Simulation summary

Crystal; Space group; System; Theory; Remark; Result
electron-induced dipolar dissociation of gaseous CFClI into I⁻ and CFCl⁺; -; -; ωB97M-V//ωB97X-D3(BJ); not checked against measurements; 0 K thermochemical limit for the reaction 8.30 eV
adsorbate-free Si(001)-(2×1); -; "reaction C2H4(g) → C2H4* (addition to dangling bonds; one C atom bonds to each site) at the two atoms of one dimer (bare Ge and bare Ge), 2.36 nm² cell"; transition-state theory on rev-vdW-DF2//r2SCAN+rVV10; r2SCAN+rVV10 missed its lab check on barriers; "log k (base 10, s⁻¹) referenced to the adsorbed state, T = 800 °C 10.8; log k (base 10, s⁻¹) referenced to the adsorbed state, T = 1000 °C 11.0"
orthorhombic ordered Hf0.5Zr0.5O2; Cmmm, orthorhombic; In atom occupying a Zr lattice site (In_Zr), with the pure elements as reservoirs; rev-vdW-DF2 with HSE06 band edges; not checked against measurements; "defect formation energy at mid-gap 5.85 eV; stable charge state q at midgap E_F -1 e"
a-In–Ga–Zn–O with cation ratio In:Ga:Zn = 2:2:1; -; "O atom (bonded to 1 In, 1 Ga and 1 Zn; 3.86 Å from the defect) at interstitial H (charge +1; as a hydroxyl; nearest metals Ga at 2.4 Å, In at 2.5 Å, Ga at 2.5 Å, Zn at 2.6 Å and Ga at 2.9 Å)"; LAK on r2SCAN geometries; "such values missed their lab check; a learned potential made the glass"; ¹⁷O quadrupolar coupling constant C_Q 4.48 MHz
isolated neutral Cl–Kr atom pair; -; lowest electronic state found, relative to the separate atoms; scalar-relativistic ωB97M-V; not checked against measurements; "interaction energy at a separation of 0.2 Å 11274.0 eV; interaction energy at a separation of 0.25 Å 6908.0 eV; interaction energy at a separation of 0.3 Å 4496.3 eV; interaction energy at a separation of 0.35 Å 3096.3 eV; interaction energy at a separation of 0.4 Å 2234.7 eV; interaction energy at a separation of 0.45 Å 1644.6 eV"
amorphous indium zinc oxide with an atomic In:Zn ratio of 1:2; -; "In atom (neighbours O at 2.08, 2.12, 2.16, 2.17 and 2.22 Å; nearest metal In at 3.13 Å; 6.92 Å from the defect) at an O vacancy (charge +1; the missing O was bonded to 2 In and 2 Zn; nearest metals Zn at 2.1 Å, Zn at 2.2 Å, In at 2.3 Å, In at 2.6 Å and Zn at 3.3 Å)"; HSE06 on r2SCAN geometries; "a learned potential made the glass; it may ionize in a larger cell; this form is never the stable one in HSE06"; "s contribution to the local spin moment in the PAW sphere 0.006 electrons; n_p↑ − n_p↓ within the atomic PAW sphere 0.003 electrons; d spin density integrated over the atom's PAW sphere 0.001 electrons"
tetragonal NbAs; I41md, tetragonal; free-standing 1.18 nm thick (001) film, 8 atomic layers, unlike faces with the top one Nb-terminated, with 8.3 O atoms/nm² adsorbed in an ordered layer on the top face, 300 K, current along the less conductive in-plane <100> axis; PBEsol on rescaled r2SCAN geometries; not checked against measurements; "ballistic conductance normalised to width 5.02 G₀/nm; ballistic conductance per unit cross-sectional area 0.333 ×10¹⁵ S/m²; conductance per unit cross section relative to bulk in the ballistic limit 6.13; σ/σ_bulk in the constant relaxation time approximation with τ = τ_bulk 5.12; fraction of the adsorbate-free film's ballistic conductance along the same lattice direction 0.814"
Sc-substituted polar orthorhombic ZrO2 with Sc on 6.25% of cation sites and 1.56% of the O sites vacant to compensate it; -; stress-free, one quasi-random Zr30Sc2O63 cell, lowest unconstrained path found for polarization reversal in 32 formula units; HSE06 on r2SCAN+rVV10 geometries; -; calculated bandgap energy (at the transition state) 5.43 eV
AlSb; -; Te atom occupying a Sb lattice site (Te_Sb), charge +1; hybrid DFT (HSE06); -; "Te-Al bond length (4 nearest Al atoms) 2.76 Å; Te–Al stretching force constant for the 4 nearest Al neighbors 2.8 eV/Å²"
gaseous Ru(allyl)Cl(CO)2⁺; -; doublet, cation of: (allyl)dicarbonylchlororuthenium; ωB97X-D3(BJ); -; "length of the shortest bond between central Ru and ligand C 1.838 Å; longest Ru(center)–C(ligand) distance 2.232 Å; distance between the ruthenium and chlorine atoms 2.211 Å; angle between two Ru–C bonds 91 °; minimum bond angle θ(C–Ru–Cl) 95 °; largest ∠C–Ru–Cl 105 °"
β-Si3N4; -; Ag atom occupying a Si lattice site (Ag_Si), net spin 4 μB at charge +1 and 3 μB at charge 0; HISS; "the spin is unsure; such values missed their lab check"; spectral width of the emission at T = 0 K (e⁻ capture, initial q = +1) 0.49 eV
gaseous TaH3Cp2; -; 10 Pa in 100 Pa of N2; unimolecular rate theory on ωB97M-V//PBE0-D3(BJ); "this method missed its lab check on main-group rates; the fastest channel needs a change of spin, so may be far slower"; "log10 of the upper limit to the total single-step unimolecular decomposition rate in s⁻¹ at 100 °C 0.4; log10 of the upper limit to the total single-step unimolecular decomposition rate in s⁻¹ at 200 °C 4.0; log10 of the upper limit to the total single-step unimolecular decomposition rate in s⁻¹ at 300 °C 5.8; log10 of the upper limit to the total single-step unimolecular decomposition rate in s⁻¹ at 400 °C 6.4; temperature at which the upper bound on the total single-step unimolecular decomposition rate constant reaches 0.01 s⁻¹ 55 °C"
bare AlN(10-10); -; "surface N atom (bonded to 3 Al, and to Zr of the adsorbate; level with the adsorbate-free surface's top heavy atom; one of 2 alike) beside intact adsorbed ZrCl4, coverage 1.08 per nm²"; r2SCAN on r2SCAN+rVV10 geometries; -; "net Bader charge of the nitrogen atom in the ground state -2.11 e; q_Bader(N) with the core hole (hole charge included) -1.65 e"
H-terminated GaN(0001); -; "reaction GaCl3(g) + H* → GaCl2* + HCl(g) (exchange with a surface group; the molecule's Cl atom bonds to the surface group's H atom, and the rest of the molecule stays on the surface) at a surface Ga atom, H on three top atoms in four, 1.05 nm² cell"; transition-state theory on r2SCAN+rVV10; "not checked against measurements; a lower path may exist"; "log10 of the number of barrier crossings per second per free site from the gas at 1 Torr, 700 °C 1.7; log10 of the number of barrier crossings per second per free site from the gas at 1 Torr, 900 °C 1.8; log10 of the number of barrier crossings per second per free site from the gas at 1 Torr, 1100 °C 1.9; log k (base 10, s⁻¹) referenced to the adsorbed state, T = 700 °C 5.1; log k (base 10, s⁻¹) referenced to the adsorbed state, T = 900 °C 6.5; log k (base 10, s⁻¹) referenced to the adsorbed state, T = 1100 °C 7.5"
am-In2O3; -; "In atom (neighbours O at 2.09, 2.13, 2.21, 2.22 and 2.40 Å; H at 2.00 Å; nearest metal In at 3.35 Å; 2.0 Å from the defect) at interstitial H (charge -1; as H on metal; nearest metals In at 2.0 Å, In at 2.0 Å, In at 2.6 Å, In at 2.8 Å and In at 3.4 Å)"; DFT (r2SCAN); "not checked against measurements; a learned potential made the glass; usually not the lowest form at this charge; without the cell's charged background, about 0.2 eV higher per unit of positive charge; with the core hole its sign may differ"; "initial-state ΔBE(In 1s) vs. the In mean in the defect-free film -0.12 eV; initial-state contribution to the In 1s binding energy shift, referenced to the same atom with no defect present -0.11 eV"
Ge; -; substitutional Cu atom (Cu_Ge), net spin 1 μB at charge -2 and 0 μB at charge -3; HISS; such values missed their lab check; "spectral width of the emission at T = 0 K (e⁻ capture, initial q = -2) 0.09 eV; photoluminescence linewidth at 0 K for recombination of a valence-band hole with the defect in charge state -3 0.08 eV"
gas-phase silylation Ir(acac)(CO)2 + SiHCl3 → Ir(SiCl3)(CO)2 + Hacac; -; Hacac: acetylacetone (enol), acac: acetylacetonate; PW6B95-D3(BJ)//ωB97X-D3(BJ); not checked against measurements; enthalpy of the singlet transition state for step 2 of 2 relative to the separated reactants at 298 K 85.3 kJ mol⁻¹
amorphous In-Ga-Zn oxide (In:Ga:Zn = 10:1:1); -; "In atom (bonded to 6 O; 3.59 Å from the defect) at an O vacancy holding one H (charge +1; as H on metal; the missing O was bonded to 2 In and 1 Ga; nearest metals Ga at 2.0 Å, In at 2.4 Å, In at 2.7 Å, In at 3.1 Å and In at 3.3 Å)"; LAK on r2SCAN geometries; "such values missed their lab check, which had only other elements; a learned potential made the glass"; nuclear quadrupole interaction constant C_Q(¹¹⁵In) -197 MHz
SiHMe3 adsorbed on a free monolayer of h-BN; -; coverage 0.74 per nm², intact; rev-vdW-DF2//r2SCAN+rVV10; not checked against measurements; adsorption energy, defined as E(adsorbate/surface) − E(surface) − E(free adsorbate) -0.31 eV
gaseous WCl2⁺; -; quartet, cation of: tungsten dichloride; ωB97X-D3(BJ); -; "harmonic wave number ν̃ of vibration 1 of 3 in order of increasing energy 71 cm⁻¹; harmonic wave number ν̃ of vibration 2 of 3 in order of increasing energy 471 cm⁻¹; harmonic wave number ν̃ of vibration 3 of 3 in order of increasing energy 488 cm⁻¹"
hydroxylated anatase TiO2(001) slab with 4.7 terminally bound OH per nm² of surface; -; "surface O atom (bonded to H and Ti, and to Zn of the adsorbate; donating an H bond to O; 0.1 Å below the adsorbate-free surface's top heavy atom) beside the adsorbed product of the step O-H* + ZnEt2 → O-ZnEt* + C2H6, coverage 0.78 per nm²"; r2SCAN+rVV10; "the real surface's full reconstruction is left out; the product may have lower forms"; "interatomic distance between bonded O and H atoms 1.01 Å; interatomic distance between bonded O and Ti atoms 1.84 Å; d(O–Zn_ads) 2.12 Å; donated H-bond length (H···O) 1.54 Å"
hexagonal Co; P63/mmc, hexagonal; randomly placed interstitial C atoms, 6.2 per 100 lattice sites, begun with parallel moments, atoms at rest, averaged over directions; r2SCAN + Kubo-Greenwood on PBEsol geometries; "not checked against measurements; functionals differ widely on it; this functional tends to overestimate metals' moments"; "residual resistivity ρ_↑ of the spin channel parallel to the initial magnetic moments 69 μΩ cm; spin-down residual resistivity (spin antiparallel to the initial moments) 95 μΩ cm"
gas-phase reaction CrO2(OtBu)2 → CrO2(OH)(OtBu) + Me2C=CH2; -; -; r2SCAN-D4//PBE0-D3(BJ); not checked against measurements; reaction enthalpy at 298 K 86.7 kJ mol⁻¹
SiOC(CH3)(CHC(CH3)(O)) on Ru(10-15); -; -; optB88-vdW//rev-vdW-DF2; the same calculation in rev-vdW-DF2 missed its lab check; formation energy referenced to gas-phase CH4, H2O, SiH4 and H2 0.89 eV
Na2Si2O5 in non-crystalline form; -; reaction Na-O + H2O → Na-OH + H-O of one molecule with one Na-O bond, at one 2.48 Å bond picked for a low transition state, with the attacked Na bonded to 4 O, and the leaving O to 1 Si and 3 Na at angles of 96°, 120° and 121° to the bond; rev-vdW-DF2 on r2SCAN+rVV10 geometries; "not checked against measurements; a learned potential made the glass; other bonds change too; the search is unsure in glasses with a metal; includes a lasting rearrangement of the glass"; initial-state energy (molecule next to the bond) referenced to the free gas and the bare glass -1.10 eV
a-In–Ga–Zn–O with cation ratio In:Ga:Zn = 2:1:1; -; "In atom (neighbours O at 2.10, 2.13, 2.15, 2.24 and 2.32 Å; nearest metal Ga at 3.04 Å; 2.23 Å from the defect) with the most spin in its sphere at an O vacancy (charge +1; the missing O was bonded to 2 In and 2 Zn; nearest metals Zn at 2.2 Å, In at 2.2 Å, In at 2.3 Å, Zn at 2.5 Å and Zn at 3.5 Å)"; DFT (r2SCAN); "a learned potential made the glass; it may ionize in a larger cell; this form is never the stable one in HSE06"; "s contribution to the local spin moment in the PAW sphere 0.042 electrons; n_p↑ − n_p↓ within the atomic PAW sphere 0.022 electrons; d spin density integrated over the atom's PAW sphere 0.005 electrons"
cubic AlIr; Pm-3m, cubic; free-standing 0.45 nm thick (100) film, 3 atomic layers, both faces Al-terminated; RPBE on rescaled r2SCAN geometries; not checked against measurements; "excess energy with respect to bulk at 0 K with metallic aluminum as the reference for surplus atoms 0.513 eV/atom; excess energy normalised by nominal surface area (T = 0 K, extra atoms referred to aluminum metal) 1.34 J/m2"
the aqueous cleavage of the Sb-O bond of Sb(OH)2-OSb(OH)2 (a cluster model of the native oxide of a III-V compound of Sb) by H3PO4; -; 3 further explicit waters, etchant at 1 mol/L, associative path; ωB97M-V/SMD//B3LYP-D4; this method missed its lab check; "reactant-complex free energy at 25 °C, referenced to the free reactants 17.1 kJ mol⁻¹; G_rel of the Sb–O bond-forming, H-transfer transition state TS1 (25 °C, zero at separated reactants) 24.6 kJ mol⁻¹; G(adduct intermediate) − G(separated reactants) at 25 °C 7.8 kJ mol⁻¹; Gibbs free energy change from the separated reactants to the product complex at 25 °C 10.6 kJ mol⁻¹"
dangling bond of N3≡Ga• type near the SiO2 interface with both polar faces of Al0.25Ga0.75N; -; 0.6 Å into the Al0.25Ga0.75N from interface 1, the metal face, (0001), of Al0.25Ga0.75N against SiO2, total charge 0, reaction: Ga• + HCl → Ga-Cl + H; LC-ωPBE; "one path at one site in one model; the released atom ends up bonded, not free; an end point may not be fully relaxed; may include a change elsewhere in the stack; the path dips below its start; not checked against measurements"; energy of the final state relative to the initial state -0.66 eV
gaseous GeH3(iPr); -; name: isopropylgermane; ωB97X-D3(BJ); -; E_ZPE 3.199 eV
gaseous Mo(NMe2)3; -; name: tris(dimethylamido)molybdenum; ωB97X-D3(BJ); -; E_ZPE 6.665 eV
the gas-phase reaction IrI3 + NH3 → IrI2(NH2) + HI; -; -; ωB97M(2)//PBE0-D3(BJ); "not checked against measurements; a ground state's spin is unsure"; reaction enthalpy at 298 K 41.5 kJ mol⁻¹